Simulation summary

With DFT-PBEsol, we obtain for the (001) face of tetragonal CsO2 (14.3 Å thick) a density of states within about 0.2 eV of the Fermi energy of 2.248 states/eV per atom.
Calculations on a neutral vacant Co site (VCo) (site 2 of 3) in Co5Ga3 (space group Cmmm, #65) (cobalt-rich, 32 atoms/cell) with DFT-r2SCAN yield a defect formation energy of 0.6 eV.